monoclinic hafnium oxide (space group P2_1/c, no. 14), O_i, in the q = -2 charge state by r2SCAN meta-GGA (remark: such values missed their lab check, which had only other elements; the frozen core may make Hf's shifts 10 to 20% too large) => initial-state Hf 4f binding-energy shift from the perfect crystal (one atom 2.1 Å from the defect's centre, the lower in value of 2 sorts there) -0.57 eV, initial-state Hf 4f binding-energy shift from the perfect crystal (one atom 2.1 Å from the defect's centre, the higher in value of 2 sorts there) -0.30 eV, initial-state Hf 4f binding-energy shift from the perfect crystal (one atom 2.2 Å from the defect's centre) -0.49 eV, initial-state Hf 4f binding-energy shift from the perfect crystal (one atom 3.2 Å from the defect's centre) -0.34 eV, initial-state Hf 4f binding-energy shift from the perfect crystal (one atom 3.3 Å from the defect's centre, the lower in value of 2 sorts there) -0.39 eV, initial-state Hf 4f binding-energy shift from the perfect crystal (one atom 3.3 Å from the defect's centre, the higher in value of 2 sorts there) -0.29 eV